Q: What does vdW-DF-cx give for GeSiCSn [No. 160]?
A: The theoretical band gap is 0.0 eV.

Task: estimate the HSEsol result for ordered SnS₀.₅Te₀.₅ [No. 12].
Answer: theoretical band gap 0.0 eV

Task: estimate the PBE+D4 result for zinc-blende AlP.
Answer: theoretical band gap 1.6 eV
When it is measured, the band gap is 2.45 eV (300 K).

Task: estimate the LDA result for ordered Hg₀.₅Zn₀.₅Se [No. 156].
Answer: theoretical band gap 0.0 eV

Q: What does revTPSS give for wurtzite CdS?
A: The theoretical band gap is 1.3 eV.
Experimentally, it has a band gap of 2.5 eV (wurtzite, bulk).

Task: estimate the HSE06@PBE result for Pb2GaNbO6 [P4/mmm] (+0.5% biaxial strain in the (100) plane).
Answer: theoretical band gap 2.8 eV

Task: estimate the r²SCAN result for Hf3Zr2N5 [R-3m] (+1% uniaxial strain along [1-100]).
Answer: theoretical band gap 0.0 eV

Q: What does PBE0@PBE give for ordered Hf₀.₇₅Zr₀.₂₅O₂ [No. 115] ((110) plane strained biaxially by +3%)?
A: The theoretical band gap is 6.9 eV.